{"compound": "NiPdGe", "space_group": "No. 189", "method": "AM05", "enthalpy of formation [eV/atom]": -0.40}
{"compound": "AgCu2AuSn2", "space_group": "I4mm", "method": "SevenNet-0 (machine-learned potential)", "enthalpy of formation [eV/atom]": -0.05}